Simulation summary

Calculations on CaH$_{2}$Li$_{4}$P$_{2}$Pb in #38 (1/1 SL) with DFT-r2SCAN yield an average distance d$_{avg}$ from Ca to the 17 nearest atoms of 3.064 angstrom.